formula	space group	method	result
ordered Mg0.25Cd0.75S0.25Te0.75	R3m, rhombohedral	DFT-PBEsol	single-crystal elastic constant C13 30.11 GPa; single-crystal elastic constant C33 70.78 GPa; single-crystal elastic constant C44 11.25 GPa; Poisson's ratio (Voigt–Reuss–Hill average) 0.357; aggregate compressional wave velocity VP 3.459 km s⁻¹; polycrystalline transverse sound velocity 1.631 km s⁻¹
PdFe7	I4/mmm, tetragonal	DFT-r2SCAN	ΔHf -0.02 eV atom⁻¹